{"formula": "wurtzite AlN", "sg": "P63mc", "case": "(Ti_Al + Y_Al) complex, charge 0, spin 1/2, about Cs symmetry, nucleus: Al with 4 N at 1.87 to 1.91 Å, 2.95 Å from the atom with the most spin, mean of 2 alike", "xc": "DFT-HSE06", "quadrupole coupling eQVzz/h of ²⁷Al [MHz]": -2.73, "field-gradient asymmetry η": 0.87, "net spin on the atom (in its Voronoi cell) [electrons]": 0.003}
{"formula": "alpha-Al2O3", "sg": "R-3c", "case": "(Y_Al + Zn_Al) complex, charge +1, spin 1, about C1 symmetry, nucleus: Al with 6 O at 1.83 to 2.01 Å, 1.89 Å from the atom with the most spin", "xc": "r2SCAN on HSE06 geometries", "quadrupole coupling eQVzz/h of ²⁷Al [MHz]": -2.53, "net spin on the atom (in its Voronoi cell) [electrons]": -0.007}
{"formula": "monoclinic HfO2", "sg": "P21/c", "case": "Al on Hf's site next to Y on Hf's site, charge -1, spin 1/2, about C1 symmetry, nucleus: Al with 6 O at 1.85 to 2.16 Å, part of the defect, 1.88 Å from the atom with the most spin", "xc": "r2SCAN on HSE06 geometries", "remark": "this charge is never the stable one", "quadrupole coupling eQVzz/h of ²⁷Al [MHz]": -3.40, "net spin on the atom (in its Voronoi cell) [electrons]": -0.005}
{"formula": "hexagonal GeO2", "case": "(Al_Ge + N_O) complex, charge 0, spin 1, about C1 symmetry, nucleus: Al with 3 O at 1.70 to 1.71 Å and 1 N at 1.97 Å, part of the defect, 1.97 Å from the atom with the most spin", "xc": "PBEsol on HSE06 geometries", "quadrupole coupling eQVzz/h of ²⁷Al [MHz]": 16.3, "net spin on the atom (in its Voronoi cell) [electrons]": -0.002}
{"formula": "cubic diamond (C)", "case": "(Al_C + V_C) complex, charge -2, spin 1/2, about C2h symmetry, nucleus: Al with 6 C at 2.00 to 2.02 Å, part of the defect, 2.02 Å from the atom with the most spin", "xc": "DFT-HSE06", "quadrupole coupling eQVzz/h of ²⁷Al [MHz]": -3.03, "field-gradient asymmetry η": 0.01, "net spin on the atom (in its Voronoi cell) [electrons]": 0.021, "net s spin on the atom (in its PAW sphere) [electrons]": -0.008, "net p spin on the atom (in its PAW sphere) [electrons]": -0.016, "net d spin on the atom (in its PAW sphere) [electrons]": 0.045}
{"formula": "hexagonal La2O3", "case": "(Al_La + O_i) complex, charge +1, spin 1/2, about C1 symmetry, nucleus: Al with 4 O at 1.80 to 1.84 Å, part of the defect, 2.33 Å from the atom with the most spin", "xc": "DD-PBE0 on HSE06 geometries", "quadrupole coupling eQVzz/h of ²⁷Al [MHz]": 8.71, "net spin on the atom (in its Voronoi cell) [electrons]": -0.005}